Computed values

According to r2SCAN+rVV10, the (110) surface of WSnTe4 in Imma (11.1 Å film) (remark: doubtful: the cells may differ in a second way, such as a distortion that only some of them made, so their differences needn't come from the stated change) has a density of states within about 0.2 eV of the Fermi level of 0.334 states/eV per atom.
At the PBE+D3(BJ) level, a slab model of the (0001) surface of lanthanum trialuminide (thickness t ≈ 9 Å) (remark: doubtful) shows a density of states within about 0.2 eV of the Fermi level of 0.541 states/eV per atom.
At the r2SCAN level, a freestanding sheet of YNbSe4 in P2/m, #10 (3-layer slab) shows a density of states within about 0.2 eV of the Fermi level of 0.154 states/eV per atom.
At the PBE level, a (001) film of TiRuSi (about 7 Å thick (on the ordered crystal's own axes), with Al for the outermost Si) shows a density of states within about 0.2 eV of the Fermi level of 0.825 states/eV per atom.
At the r2SCAN level, MgPb in Pmma, #51 (remark: doubtful) shows a density of states within about 0.2 eV of the Fermi level of 0.371 states/eV per atom.
At the WC level, a slab model of the (100) surface of indium antimonide (thickness ~14 Å, Bi replacing the outermost Sb atoms) shows a density of states within about 0.2 eV of the Fermi level of 0.448 states/eV per atom.
According to r2SCAN, a (11-20)-oriented dibarium nitride surface in R-3m, #166 (7.8 Å thin film) has a density of states within about 0.2 eV of the Fermi level of 0.449 states/eV per atom.
At the LDA level, CuBiOTe in P4/nmm, #129 (remark: doubtful) shows a density of states within about 0.2 eV of the Fermi level of 0.077 states/eV per atom.
According to WC, the (001) surface of rock-salt HfC in Fm-3m (9.2 Å film) has a density of states within about 0.2 eV of the Fermi level of 0.139 states/eV per atom.
At the LDA level, the (001) surface of CdO in Fm-3m (11.6 Å film) shows a density of states within about 0.2 eV of the Fermi level of 0.055 states/eV per atom.
At the PBE level, a (010)-oriented KEuAu2Al2 surface in Cm, #8 (7.3 Å thin film) (remark: doubtful) shows a density of states within about 0.2 eV of the Fermi level of 0.775 states/eV per atom and a spin polarisation near the Fermi level of 31.32 %.
According to PBE, the (110) surface of Ni2MnIn in Fm-3m (4.3 Å film) has a density of states within about 0.2 eV of the Fermi level of 0.700 states/eV per atom, a spin polarisation near the Fermi level of -13.94 % and a largest spin moment on one atom of 3.619 μB.